Calculated properties

## CdZnTe2 in I-42d
r²SCAN results
minimum direct band gap in r2SCAN (starting point of the model): 1.48 eV